Calculations on In2AlGaAs2Sb2 (space group Pm) with DFT (PBE) yield an energy of mixing from InGaAsSb and InAlAsSb in the R3m structure of 0.777 meV/atom.